Relaxed structures from a DFT study of interstitial H in amorphous In-W-Zn oxide (In:W:Zn = 3:1:2)

They can include metastable forms and reference structures, such as a clean host or a free molecule. Learned potentials proposed many of the starting structures, and made any amorphous part.

A periodic cell (HIn30O95W10Zn20, charge +1), relaxed in r2SCAN:
156
Lattice="12.6361 0 0 0 12.6361 0 0 0 12.6361" pbc="T T T"
O 2.935 7.075 0.131
O 4.17 11.258 0.134
Zn 11.764 0.855 0.235
W 12.386 10.427 0.345
In 2.562 0.038 0.485
O 9.605 5.451 0.457
O 10.942 11.662 0.47
O 10.001 1.646 0.621
In 4.839 6.36 0.636
O 1.244 9.379 0.734
O 4.413 4.243 0.807
Zn 11.604 5.48 1.047
O 6 8.877 1.044
O 3.928 1.541 1.067
O 11.361 8.889 1.066
In 8.843 12.289 1.099
O 0.758 1.337 1.163
O 1.127 5.36 1.293
In 9.33 9.02 1.304
O 6.833 5.93 1.376
In 0.947 3.324 1.609
O 6.548 12.126 1.604
O 6.231 2.508 2.003
W 4.412 2.939 2.054
Zn 2.191 6.745 2.109
O 3.529 9.299 2.145
In 5.205 10.618 2.051
O 11.651 3.708 2.273
O 12.557 10.919 2.377
O 2.381 12 2.437
Zn 6.977 4.28 2.478
H 3.842 8.393 2.476
O 9.227 10.722 2.597
In 10.032 2.363 2.682
O 4.22 6.89 2.655
Zn 0.514 0.275 2.779
O 8.633 0.853 2.821
O 11.191 6.329 2.759
In 6.653 7.82 2.752
O 8.707 7.84 2.833
Zn 12.006 8.034 2.785
O 2.723 3.296 2.853
O 8.734 4.128 3.089
In 1.732 9.996 3.088
In 6.661 0.819 3.347
Zn 9.243 6.079 3.282
O 1.267 7.901 3.384
O 11.311 0.593 3.453
O 5.194 4.258 3.538
O 6.423 9.74 3.695
In 10.929 11.22 3.816
O 4.616 1.574 3.859
O 4.635 11.433 3.958
In 11.534 4.789 4.237
In 3.012 0.124 4.309
O 1.232 1.34 4.322
O 11.415 9.199 4.268
Zn 8.185 10.465 4.291
O 0.914 4.965 4.536
In 4.709 6.076 4.581
O 6.6 6.903 4.598
O 10.607 2.928 4.776
In 1.897 3.202 4.921
O 1.895 10.985 4.896
O 7.019 12.001 4.928
O 7.329 2.253 5.118
O 9.743 5.516 5.107
Zn 1.258 6.812 5.12
Zn 8.771 3.69 5.196
In 5.399 3.022 5.341
W 5.479 10.497 5.38
In 11.663 1.322 5.469
O 4.325 9.131 5.482
O 9.706 10.498 5.545
O 3.095 6.594 5.851
O 12.199 7.505 6.007
W 10.892 8.743 6.036
O 11.897 12.01 6.021
O 3.497 3.277 6.148
Zn 7.363 7.642 6.184
O 6.934 9.606 6.227
O 5.57 4.941 6.276
O 9.375 7.856 6.416
In 7.625 0.599 6.492
O 2.692 0.354 6.594
O 0.474 2.514 6.594
O 4.88 11.624 6.648
In 1.081 11.291 6.752
O 9.67 0.919 6.909
O 11.771 4.844 6.891
Zn 9.948 5.624 7.024
O 5.595 1.473 7.106
In 3.448 8.319 7.225
Zn 10.252 11.625 7.192
O 8.645 4.069 7.258
In 3.792 4.984 7.492
O 11.355 9.709 7.472
W 4.053 0.73 7.707
Zn 6.977 4.915 7.692
O 1.92 9.593 7.681
O 1.728 4.675 7.793
W 0.179 3.805 7.853
O 7.088 6.914 8.035
O 7.465 11.838 8.054
Zn 9.435 2.511 8.19
Zn 7.024 9.944 8.198
O 5.172 9.15 8.415
O 3.361 2.175 8.623
O 3.664 6.777 8.583
O 11.362 2.698 8.677
O 10.38 6.485 8.721
O 0.514 11.7 8.764
O 5.487 4.738 8.982
O 4.13 12.303 9.105
Zn 8.633 7.263 9.207
O 1.051 2.786 9.527
In 5.447 7.131 9.54
O 0.278 7.735 9.494
In 0.907 9.801 9.534
O 9.974 11.651 9.462
O 12.261 4.854 9.633
O 8.358 1.922 9.705
O 8.077 9.099 9.729
Zn 11.734 12.493 9.651
In 4.482 10.393 9.943
In 7.962 12.507 9.923
W 11.643 6.706 10.133
W 2.8 2.664 10.432
W 11.907 3.11 10.625
O 8.36 5.843 10.574
In 9.899 9.892 10.61
O 2.604 9.918 10.663
O 10.454 7.861 10.845
O 6.296 11.206 10.77
O 11.724 1.278 10.912
O 4.589 2.436 10.861
In 5.816 4.055 10.874
O 10.291 3.675 11.064
O 2.66 4.337 11.066
O 5.02 8.633 11.115
O 11.991 10.03 11.139
O 2.245 1.369 11.454
O 5.896 6.085 11.47
In 8.741 2.37 11.747
In 6.906 9.314 11.746
O 12.279 6.207 11.812
O 7.78 0.481 11.983
O 0.21 3.494 12.088
Zn 1.612 5.698 12.06
O 7.412 3.924 12.204
W 8.077 5.862 12.334
O 8.714 10.322 12.361
O 0.858 11.743 12.389
Zn 5.95 12.329 12.38
O 8.154 7.691 12.506
In 3.211 9.175 12.508

A periodic cell (HIn30O95W10Zn20, charge +1), relaxed in HSE06:
156
Lattice="12.6361 0 0 0 12.6361 0 0 0 12.6361" pbc="T T T"
O 2.954 7.061 0.132
Zn 11.77 0.842 0.21
O 4.154 11.247 0.164
W 12.401 10.405 0.335
O 9.569 5.437 0.439
In 2.569 0.028 0.487
O 10.965 11.647 0.488
O 10.012 1.642 0.624
In 4.817 6.263 0.624
O 1.234 9.342 0.69
O 4.385 4.197 0.86
Zn 11.586 5.46 1.029
O 0.774 1.343 1.136
O 3.936 1.515 1.096
O 11.345 8.898 1.062
O 6.049 8.952 1.075
In 8.846 12.282 1.087
O 1.124 5.351 1.282
In 9.319 8.995 1.3
O 6.814 5.908 1.359
In 0.949 3.322 1.58
O 6.532 12.147 1.646
O 6.224 2.498 2.039
W 4.405 2.9 2.09
Zn 2.193 6.748 2.091
O 3.524 9.295 2.144
In 5.198 10.636 2.074
O 11.661 3.687 2.267
O 12.59 10.88 2.362
Zn 6.978 4.272 2.489
H 3.838 8.393 2.462
O 2.382 12.003 2.451
O 4.245 6.889 2.634
O 9.197 10.711 2.561
Zn 0.55 0.252 2.727
In 10.04 2.349 2.677
O 11.189 6.313 2.741
In 6.632 7.832 2.742
O 8.659 0.834 2.817
O 2.707 3.283 2.846
O 8.677 7.806 2.798
Zn 12.017 8.016 2.756
O 8.736 4.099 3.115
In 1.745 9.995 3.116
Zn 9.249 6.071 3.308
O 11.358 0.561 3.399
In 6.695 0.839 3.37
O 1.276 7.906 3.37
O 5.178 4.252 3.549
O 6.407 9.746 3.724
In 10.911 11.209 3.696
O 4.591 1.576 3.875
O 4.601 11.411 3.974
In 11.545 4.768 4.201
O 11.405 9.207 4.214
In 3.004 0.116 4.327
O 1.25 1.391 4.297
Zn 8.164 10.513 4.269
O 0.909 4.979 4.531
In 4.719 6.081 4.569
O 6.585 6.935 4.588
O 10.664 2.882 4.762
In 1.943 3.256 4.902
O 1.843 11.007 4.905
O 6.985 12.014 4.94
O 7.297 2.23 5.133
O 9.793 5.484 5.109
Zn 1.266 6.822 5.119
Zn 8.811 3.632 5.213
In 11.902 1.36 5.324
In 5.395 3.03 5.347
W 5.471 10.498 5.391
O 9.738 10.563 5.447
O 4.322 9.147 5.523
O 3.113 6.609 5.843
O 12.208 7.561 5.99
W 10.902 8.78 5.977
O 3.506 3.321 6.145
O 11.95 12.14 6.087
O 5.577 4.954 6.249
Zn 7.363 7.679 6.176
O 6.923 9.639 6.25
O 9.387 7.912 6.339
O 2.68 0.345 6.595
In 7.518 0.576 6.553
O 0.543 2.579 6.586
O 4.869 11.634 6.637
In 1.056 11.265 6.787
O 11.841 4.883 6.923
O 9.499 0.893 7.027
Zn 9.991 5.588 7.026
Zn 10.257 11.723 7.027
O 5.544 1.478 7.127
O 8.658 4.066 7.248
In 3.452 8.327 7.251
O 11.344 9.789 7.373
In 3.811 5.013 7.473
Zn 6.996 4.953 7.644
W 4.025 0.702 7.719
O 1.909 9.574 7.691
W 0.22 3.822 7.869
O 1.766 4.684 7.856
O 7.095 6.94 8.032
O 7.324 11.854 8.14
Zn 9.413 2.504 8.228
Zn 7.007 9.946 8.238
O 5.155 9.148 8.449
O 3.325 2.125 8.631
O 3.693 6.78 8.577
O 11.38 2.729 8.659
O 10.378 6.49 8.717
O 0.504 11.655 8.801
O 5.513 4.747 8.935
O 4.094 12.258 9.092
Zn 8.632 7.266 9.225
O 1.049 2.796 9.54
O 0.265 7.74 9.496
O 12.258 4.866 9.642
In 5.455 7.133 9.551
In 0.939 9.786 9.566
O 9.922 11.664 9.604
Zn 11.699 12.438 9.665
O 8.292 1.958 9.752
O 8.065 9.094 9.762
In 7.955 12.528 9.948
In 4.503 10.389 9.981
W 11.639 6.709 10.123
W 2.807 2.676 10.435
W 11.901 3.1 10.607
O 8.326 5.824 10.576
In 9.88 9.885 10.649
O 2.633 9.884 10.678
O 4.595 2.498 10.812
In 5.928 4.025 10.767
O 10.449 7.859 10.823
O 6.279 11.206 10.827
O 11.732 1.279 10.886
O 10.288 3.649 11.036
O 2.632 4.324 11.083
O 5.039 8.613 11.138
O 11.992 10.016 11.152
O 2.292 1.383 11.462
O 5.878 6.035 11.459
In 8.748 2.364 11.772
O 12.262 6.222 11.799
In 6.905 9.319 11.767
O 7.791 0.475 12.011
O 0.174 3.492 12.076
Zn 1.596 5.713 12.051
O 7.411 3.905 12.195
W 8.049 5.854 12.33
O 8.712 10.3 12.385
O 0.869 11.724 12.407
Zn 5.954 12.333 12.422
O 8.131 7.669 12.499
In 3.227 9.157 12.522

A periodic cell (HIn30O95W10Zn20, charge +1), relaxed in r2SCAN:
156
Lattice="12.6361 0 0 0 12.6361 0 0 0 12.6361" pbc="T T T"
O 2.908 7.026 0.103
O 4.188 11.273 0.107
Zn 11.739 0.873 0.261
O 9.591 5.444 0.439
W 12.356 10.351 0.392
In 2.59 0.046 0.494
O 11.021 11.659 0.483
O 9.975 1.622 0.633
In 4.781 6.292 0.681
O 4.377 4.219 0.815
O 1.16 9.065 0.767
Zn 11.545 5.458 1.044
O 0.765 1.311 1.135
O 3.948 1.535 1.081
O 11.261 8.897 1.106
O 6.416 9.161 1.129
In 8.809 12.311 1.112
O 1.012 5.373 1.227
O 6.846 5.92 1.334
In 9.188 9.059 1.294
In 0.927 3.324 1.609
O 6.527 12.215 1.62
Zn 1.648 7.139 1.68
O 6.222 2.536 2.04
In 5.236 10.652 2.049
W 4.399 2.932 2.082
O 3.568 9.282 2.072
O 11.634 3.685 2.27
H 3.937 8.363 2.413
O 12.58 10.854 2.4
O 2.387 11.998 2.45
Zn 6.967 4.309 2.483
O 9.22 10.753 2.607
In 10.015 2.363 2.696
O 4.598 7.095 2.651
Zn 0.525 0.247 2.764
O 2.688 3.282 2.843
O 11.181 6.313 2.772
In 6.652 7.838 2.795
O 8.711 7.835 2.839
Zn 11.873 8.065 2.849
O 8.635 0.854 2.858
O 8.722 4.131 3.1
In 1.782 9.991 3.113
Zn 9.222 6.081 3.307
O 11.327 0.577 3.431
In 6.66 0.847 3.38
O 1.21 7.934 3.383
O 5.157 4.305 3.539
O 6.425 9.759 3.768
In 10.93 11.22 3.839
O 4.595 1.601 3.873
O 4.626 11.431 3.961
In 11.521 4.781 4.248
In 3.011 0.13 4.322
O 1.219 1.34 4.315
O 11.387 9.218 4.319
Zn 8.187 10.505 4.313
O 0.892 4.951 4.557
In 4.754 6.138 4.598
O 6.673 6.905 4.667
O 10.599 2.916 4.778
In 1.894 3.201 4.924
O 1.901 10.991 4.909
O 7.008 12.023 4.954
O 7.308 2.271 5.118
O 9.739 5.511 5.119
Zn 1.28 6.801 5.063
Zn 8.758 3.693 5.205
In 11.686 1.319 5.449
In 5.388 3.058 5.351
W 5.479 10.493 5.394
O 4.307 9.146 5.514
O 9.685 10.501 5.587
O 3.106 6.613 5.837
O 12.187 7.502 6.016
O 11.883 12.005 6.018
W 10.887 8.741 6.088
O 3.487 3.289 6.153
O 5.565 4.958 6.292
Zn 7.364 7.655 6.258
O 6.901 9.617 6.29
In 7.612 0.624 6.512
O 9.374 7.852 6.477
O 2.679 0.368 6.592
O 0.477 2.495 6.602
O 4.866 11.648 6.654
In 1.073 11.298 6.757
O 9.658 0.934 6.906
O 11.745 4.806 6.902
Zn 9.929 5.612 7.03
O 5.594 1.486 7.11
Zn 10.222 11.643 7.201
O 8.621 4.063 7.263
In 3.434 8.324 7.255
In 3.788 4.986 7.502
O 11.362 9.702 7.521
W 4.067 0.693 7.691
Zn 6.962 4.923 7.725
O 1.893 9.59 7.674
O 1.716 4.684 7.775
W 0.184 3.792 7.855
O 7.055 6.918 8.092
O 7.447 11.86 8.07
Zn 9.441 2.519 8.188
Zn 6.993 9.969 8.244
O 5.148 9.152 8.489
O 3.383 2.155 8.618
O 3.651 6.776 8.6
O 11.37 2.657 8.697
O 10.348 6.439 8.73
O 0.517 11.714 8.765
O 5.456 4.707 8.988
O 4.111 12.288 9.108
Zn 8.613 7.252 9.249
O 9.981 11.671 9.429
O 1.067 2.765 9.518
O 0.264 7.726 9.456
In 0.872 9.798 9.521
O 12.265 4.83 9.622
In 5.412 7.144 9.598
Zn 11.727 12.538 9.605
O 8.376 1.931 9.709
O 8.081 9.117 9.733
In 7.967 12.524 9.93
In 4.468 10.413 10.013
W 11.632 6.7 10.108
W 2.825 2.597 10.412
W 11.93 3.089 10.622
O 8.295 5.79 10.556
O 2.579 9.872 10.64
In 9.924 9.907 10.577
O 10.447 7.868 10.803
O 6.3 11.238 10.762
O 11.754 1.257 10.937
O 4.604 2.38 10.887
In 5.793 4.042 10.88
O 2.707 4.288 11.026
O 10.329 3.653 11.108
O 5.013 8.657 11.226
O 11.994 10.021 11.16
O 2.25 1.279 11.405
O 5.835 6.073 11.491
In 8.732 2.386 11.748
In 6.938 9.373 11.723
O 12.26 6.197 11.773
O 7.766 0.502 11.986
Zn 1.583 5.564 11.994
O 0.279 3.471 12.064
O 7.388 3.909 12.206
W 8.055 5.863 12.331
O 8.771 10.389 12.317
O 8.167 7.688 12.43
Zn 5.935 12.372 12.381
In 3.139 9.173 12.496
O 1.026 11.482 12.521

A periodic cell (HIn30O95W10Zn20, charge +1), relaxed in HSE06:
156
Lattice="12.6361 0 0 0 12.6361 0 0 0 12.6361" pbc="T T T"
O 2.931 7.029 0.117
O 4.171 11.263 0.149
Zn 11.741 0.863 0.236
O 9.576 5.434 0.42
W 12.377 10.343 0.376
In 2.594 0.043 0.499
O 11.036 11.638 0.487
O 9.98 1.617 0.638
In 4.791 6.263 0.68
O 1.168 9.076 0.739
O 4.366 4.211 0.865
Zn 11.537 5.447 1.038
O 0.772 1.322 1.114
O 3.931 1.542 1.102
O 11.274 8.899 1.099
O 6.345 9.145 1.131
In 8.807 12.303 1.11
O 1.003 5.37 1.212
O 6.845 5.882 1.319
In 9.218 9.033 1.296
In 0.926 3.325 1.581
Zn 1.689 7.118 1.692
O 6.518 12.208 1.655
O 6.206 2.521 2.059
W 4.389 2.921 2.106
O 3.55 9.276 2.093
In 5.221 10.654 2.069
O 11.644 3.666 2.273
H 3.924 8.371 2.419
O 12.599 10.835 2.387
Zn 6.977 4.283 2.481
O 2.387 12.002 2.46
O 4.609 7.077 2.643
O 9.206 10.744 2.577
Zn 0.552 0.234 2.721
In 10.023 2.348 2.696
O 2.672 3.293 2.833
O 11.174 6.3 2.766
O 8.684 7.808 2.804
In 6.637 7.855 2.795
Zn 11.893 8.045 2.828
O 8.645 0.843 2.85
O 8.727 4.101 3.124
In 1.779 9.994 3.131
Zn 9.223 6.075 3.337
O 11.361 0.554 3.389
In 6.677 0.86 3.392
O 1.219 7.936 3.37
O 5.149 4.29 3.551
O 6.415 9.767 3.777
In 10.918 11.215 3.751
O 4.569 1.602 3.882
O 4.601 11.414 3.973
In 11.526 4.76 4.222
In 3.005 0.121 4.333
O 1.24 1.385 4.292
O 11.376 9.224 4.271
Zn 8.171 10.546 4.29
O 0.882 4.961 4.555
In 4.771 6.133 4.587
O 6.666 6.928 4.662
O 10.646 2.873 4.772
In 1.933 3.25 4.902
O 1.857 11.008 4.913
O 6.977 12.032 4.959
O 7.278 2.247 5.133
O 9.776 5.479 5.125
Zn 1.29 6.806 5.062
Zn 8.789 3.639 5.224
In 11.888 1.351 5.328
In 5.381 3.056 5.354
W 5.475 10.499 5.402
O 4.313 9.16 5.54
O 9.714 10.555 5.503
O 3.128 6.625 5.823
O 12.198 7.553 6
W 10.896 8.771 6.035
O 3.492 3.325 6.149
O 11.926 12.107 6.056
O 5.571 4.96 6.272
Zn 7.369 7.685 6.251
O 6.898 9.647 6.297
O 9.388 7.899 6.414
O 2.671 0.355 6.594
In 7.523 0.597 6.56
O 0.534 2.551 6.593
O 4.858 11.652 6.642
In 1.051 11.272 6.782
O 11.805 4.84 6.928
O 9.512 0.907 7.006
Zn 9.962 5.576 7.036
O 5.546 1.484 7.126
Zn 10.24 11.719 7.074
O 8.63 4.057 7.26
In 3.443 8.331 7.264
O 11.356 9.773 7.428
In 3.803 5.013 7.483
W 4.038 0.675 7.704
Zn 6.974 4.949 7.691
O 1.897 9.579 7.685
O 1.747 4.692 7.826
W 0.219 3.808 7.866
O 7.063 6.936 8.09
O 7.327 11.87 8.141
Zn 9.422 2.506 8.222
Zn 6.983 9.965 8.271
O 5.138 9.149 8.502
O 3.346 2.115 8.626
O 3.677 6.782 8.586
O 11.386 2.69 8.68
O 10.348 6.448 8.725
O 0.504 11.669 8.791
O 5.472 4.719 8.958
O 4.083 12.25 9.093
Zn 8.614 7.256 9.264
O 0.252 7.737 9.45
O 1.064 2.779 9.527
In 0.911 9.786 9.548
O 9.939 11.664 9.543
O 12.26 4.843 9.628
In 5.419 7.146 9.598
Zn 11.701 12.475 9.635
O 8.336 1.94 9.751
O 8.066 9.111 9.768
In 7.964 12.528 9.95
In 4.487 10.404 10.026
W 11.632 6.707 10.094
W 2.826 2.616 10.417
W 11.918 3.085 10.604
O 8.272 5.787 10.566
In 9.903 9.895 10.622
O 2.607 9.865 10.661
O 4.604 2.441 10.843
In 5.867 4.04 10.812
O 10.447 7.867 10.785
O 6.284 11.227 10.813
O 11.757 1.262 10.911
O 2.676 4.282 11.045
O 10.319 3.63 11.08
O 5.023 8.642 11.22
O 12.001 10.006 11.171
O 2.286 1.305 11.419
O 5.826 6.05 11.485
In 8.736 2.372 11.767
O 12.255 6.22 11.752
In 6.927 9.361 11.751
O 7.781 0.484 12.009
Zn 1.572 5.594 11.983
O 0.236 3.471 12.053
O 7.394 3.895 12.19
W 8.043 5.856 12.334
O 8.149 7.671 12.448
O 8.758 10.354 12.353
Zn 5.944 12.357 12.416
In 3.163 9.165 12.51
O 1.019 11.499 12.521

A periodic cell (HIn30O95W10Zn20, charge +1), relaxed in r2SCAN:
156
Lattice="12.6361 0 0 0 12.6361 0 0 0 12.6361" pbc="T T T"
O 1.199 11.228 0.023
O 2.992 6.986 0.097
Zn 11.703 0.999 0.286
W 12.297 10.41 0.424
O 11.032 11.73 0.423
In 2.626 0.064 0.492
O 9.656 5.444 0.471
O 9.926 1.642 0.631
In 4.971 6.636 0.647
O 4.532 4.333 0.746
O 6.004 8.764 1.048
O 0.77 1.331 1.09
O 3.821 1.699 1.082
Zn 11.655 5.489 1.067
O 11.297 8.882 1.072
In 8.762 12.284 1.113
In 9.255 8.999 1.347
O 1.168 5.393 1.359
O 6.914 5.946 1.391
In 0.983 3.334 1.628
O 6.537 12.038 1.619
O 3.291 9.45 1.746
In 5.093 10.533 1.927
O 6.218 2.502 1.97
W 4.434 3.066 2.033
Zn 2.372 6.819 2.127
O 11.668 3.683 2.267
O 12.629 10.709 2.307
Zn 7.006 4.276 2.436
O 2.322 12.118 2.472
O 9.269 10.74 2.601
In 9.993 2.374 2.682
O 4.338 6.858 2.701
Zn 0.552 0.324 2.759
O 8.611 0.847 2.842
O 11.181 6.342 2.769
O 2.758 3.421 2.872
In 6.59 7.793 2.861
O 8.662 7.867 2.918
Zn 12.036 8.025 2.856
O 8.745 4.134 3.098
In 1.904 10.017 3.156
In 6.613 0.79 3.31
Zn 9.228 6.098 3.316
O 11.361 0.529 3.371
O 1.31 7.94 3.373
O 5.232 4.245 3.553
O 6.385 9.747 3.666
O 4.624 1.566 3.879
In 10.945 11.209 3.881
O 4.537 11.35 3.874
In 11.524 4.78 4.228
In 3.023 0.189 4.329
O 1.205 1.442 4.306
O 11.405 9.206 4.288
Zn 8.166 10.461 4.272
O 0.884 5.005 4.572
In 4.707 6.053 4.636
O 6.602 6.872 4.695
O 10.614 2.896 4.752
In 1.914 3.28 4.945
O 1.858 11.071 4.894
O 6.975 11.989 4.893
O 7.344 2.255 5.109
O 9.749 5.495 5.126
Zn 1.269 6.844 5.13
Zn 8.771 3.683 5.225
W 5.437 10.486 5.321
In 11.749 1.332 5.411
In 5.417 3.015 5.36
O 4.266 9.144 5.494
O 9.674 10.479 5.567
O 3.09 6.591 5.883
O 12.179 7.523 6.006
O 11.87 12.005 5.966
W 10.864 8.75 6.068
O 3.507 3.276 6.167
O 6.872 9.598 6.21
O 5.576 4.908 6.346
Zn 7.341 7.638 6.264
In 7.629 0.586 6.447
O 9.363 7.839 6.469
O 2.662 0.392 6.586
O 0.474 2.538 6.614
O 4.837 11.663 6.562
In 1.058 11.31 6.762
O 9.659 0.928 6.887
O 11.767 4.865 6.936
O 5.606 1.481 7.091
Zn 9.94 5.628 7.053
Zn 10.247 11.662 7.23
O 8.641 4.08 7.294
In 3.433 8.328 7.268
O 11.343 9.714 7.494
In 3.81 4.96 7.57
O 1.851 9.566 7.629
W 4.072 0.709 7.664
O 1.735 4.687 7.818
Zn 6.951 4.858 7.813
W 0.184 3.82 7.879
O 7.415 11.851 8.017
O 7.075 6.879 8.089
Zn 9.454 2.494 8.173
Zn 6.985 9.967 8.191
O 5.16 9.169 8.449
O 3.391 2.153 8.626
O 3.668 6.783 8.614
O 11.366 2.733 8.711
O 10.415 6.524 8.749
O 0.498 11.733 8.739
O 5.443 4.71 9.105
O 4.17 12.29 9.061
Zn 8.641 7.248 9.214
O 9.917 11.656 9.398
O 1.068 2.785 9.543
O 0.325 7.735 9.488
In 0.862 9.821 9.505
In 5.449 7.154 9.567
O 8.396 1.903 9.691
O 12.279 4.868 9.686
O 8.08 9.074 9.729
Zn 11.731 12.298 9.855
In 7.949 12.515 9.886
In 4.529 10.441 10.014
W 11.688 6.722 10.145
W 2.82 2.546 10.423
O 2.617 9.918 10.545
W 11.93 3.08 10.639
O 8.46 5.844 10.593
In 9.87 9.904 10.586
O 6.393 11.173 10.737
O 11.777 1.25 10.942
O 4.597 2.335 10.919
O 10.568 7.925 10.885
O 11.91 10.371 11.02
O 10.32 3.626 11.116
In 5.591 4.124 11.1
O 2.733 4.22 11.103
O 5.008 8.65 11.155
O 2.22 1.187 11.351
O 5.973 6.162 11.485
In 8.686 2.394 11.718
In 6.929 9.302 11.746
O 12.366 6.266 11.851
O 7.742 0.51 11.983
O 0.251 3.51 12.093
Zn 1.693 5.576 12.111
O 7.396 3.962 12.207
W 8.13 5.853 12.341
Zn 5.957 12.404 12.35
In 2.996 9.083 12.364
O 8.728 10.347 12.397
O 8.208 7.701 12.498
H 0.385 7.939 12.51
O 0.848 8.791 12.619
O 4.269 11.466 12.611

A periodic cell (HIn30O95W10Zn20, charge +1), relaxed in HSE06:
156
Lattice="12.6361 0 0 0 12.6361 0 0 0 12.6361" pbc="T T T"
O 0.895 8.817 0.048
O 1.151 11.29 0.009
O 2.997 6.954 0.101
Zn 11.718 1 0.273
O 9.622 5.435 0.433
W 12.292 10.421 0.412
O 11.032 11.728 0.436
In 2.63 0.045 0.495
In 4.901 6.344 0.633
O 9.947 1.653 0.65
O 4.438 4.249 0.85
O 11.283 8.899 1.048
O 0.78 1.346 1.093
O 3.856 1.622 1.125
Zn 11.637 5.482 1.055
O 6.122 8.946 1.076
In 8.761 12.286 1.132
O 6.881 5.897 1.341
In 9.243 8.997 1.337
O 1.165 5.381 1.351
In 0.98 3.339 1.615
O 6.542 12.092 1.657
O 3.32 9.47 1.763
In 5.103 10.588 1.947
O 6.216 2.492 2.021
W 4.413 2.978 2.102
Zn 2.363 6.835 2.113
O 11.671 3.678 2.268
O 0.004 10.687 2.294
Zn 6.994 4.263 2.465
O 2.33 12.112 2.479
O 9.262 10.738 2.587
Zn 0.576 0.321 2.745
In 10 2.377 2.689
O 4.368 6.85 2.651
O 11.181 6.342 2.751
In 6.542 7.829 2.799
O 8.613 7.831 2.848
Zn 12.038 8.032 2.825
O 8.64 0.847 2.855
O 2.723 3.348 2.892
O 8.742 4.122 3.119
In 1.903 10.019 3.146
In 6.65 0.816 3.348
Zn 9.231 6.107 3.336
O 11.391 0.507 3.365
O 1.313 7.944 3.36
O 5.206 4.238 3.569
O 6.38 9.757 3.713
In 10.939 11.206 3.839
O 4.606 1.566 3.897
O 4.529 11.348 3.897
In 11.534 4.772 4.195
In 3.017 0.161 4.344
O 1.221 1.438 4.324
O 11.384 9.211 4.255
Zn 8.156 10.498 4.26
O 0.879 4.998 4.578
In 4.721 6.067 4.605
O 6.586 6.924 4.645
O 10.654 2.87 4.745
In 1.921 3.287 4.946
O 1.824 11.056 4.895
O 6.963 12.004 4.912
O 7.312 2.243 5.13
O 9.797 5.481 5.118
Zn 1.274 6.843 5.121
Zn 8.803 3.648 5.231
W 5.441 10.49 5.337
In 11.861 1.344 5.351
In 5.403 3.021 5.369
O 4.273 9.163 5.531
O 9.688 10.511 5.522
O 3.111 6.61 5.862
O 12.182 7.563 5.987
W 10.864 8.769 6.031
O 11.884 12.062 6.003
O 3.505 3.315 6.16
Zn 7.335 7.675 6.228
O 6.863 9.627 6.244
O 5.577 4.936 6.283
O 9.37 7.864 6.417
In 7.559 0.578 6.498
O 2.66 0.368 6.591
O 0.497 2.573 6.615
O 4.84 11.672 6.562
In 1.037 11.277 6.775
O 9.55 0.916 6.962
O 11.825 4.896 6.973
Zn 9.983 5.611 7.045
O 5.561 1.485 7.113
Zn 10.24 11.701 7.171
O 8.661 4.084 7.27
In 3.441 8.344 7.284
O 11.329 9.747 7.436
In 3.818 4.998 7.513
W 4.048 0.685 7.68
Zn 6.976 4.918 7.706
O 1.859 9.563 7.66
W 0.214 3.828 7.896
O 1.764 4.678 7.863
O 7.069 6.917 8.074
O 7.343 11.867 8.077
Zn 9.431 2.497 8.206
Zn 6.97 9.974 8.229
O 5.139 9.182 8.49
O 3.348 2.108 8.632
O 3.705 6.785 8.593
O 11.372 2.754 8.701
O 10.41 6.519 8.752
O 0.501 11.695 8.761
O 5.476 4.674 8.969
O 4.141 12.254 9.056
Zn 8.634 7.252 9.218
O 0.301 7.754 9.496
O 9.901 11.651 9.451
O 1.052 2.783 9.552
In 5.451 7.183 9.573
In 0.908 9.821 9.551
O 8.338 1.927 9.729
O 12.278 4.877 9.696
O 8.078 9.077 9.75
Zn 11.72 12.293 9.837
In 7.955 12.522 9.907
W 11.681 6.728 10.138
In 4.537 10.448 10.061
W 2.823 2.576 10.427
W 11.922 3.078 10.626
O 8.393 5.821 10.576
O 2.643 9.894 10.606
In 9.867 9.896 10.604
O 6.388 11.186 10.773
O 11.766 1.255 10.927
O 4.602 2.401 10.87
In 5.81 4.043 10.855
O 10.546 7.905 10.868
O 11.913 10.323 11.046
O 10.312 3.615 11.079
O 2.677 4.222 11.097
O 5.033 8.636 11.176
O 2.257 1.244 11.389
O 5.911 6.071 11.441
In 8.722 2.373 11.745
O 12.355 6.286 11.839
In 6.932 9.325 11.768
O 7.783 0.492 12.004
O 0.203 3.508 12.091
Zn 1.653 5.585 12.097
O 7.408 3.922 12.174
W 8.101 5.85 12.325
In 3.071 9.032 12.4
O 8.748 10.329 12.397
Zn 5.974 12.416 12.384
O 8.176 7.673 12.478
H 0.426 7.98 12.544
O 4.278 11.478 12.627
